First-principles data

We ran optB88-vdW on 2H-SiC [P63mc] (started as wurtzite) (remark: doubtful: it includes the strain energy of another functional's geometry) and found that its ΔE relative to R3m is 4.92 meV atom⁻¹.